Computed values

Crystal & Functional & Shortest P-C distance (centre to ligand) [Å] & Longest P-C distance (centre to ligand) [Å] & Intrinsic atomic orbital charge on the central P [e] & Bader charge on the central P [e] \\
\hline
gaseous P(iPr)3 & PBE0-D3(BJ) & 1.865 & 1.876 & 0.47 & 1.39 \\